{"compound": "Co2TeSeS2", "space_group": "#4", "system": "m/n superlattice, m = 2, n = 2", "method": "BEEF-vdW", "remark": "doubtful: the cells may be in different spin or electronic states, so their differences needn't come from the stated change", "enthalpy of formation [eV/atom]": -0.2}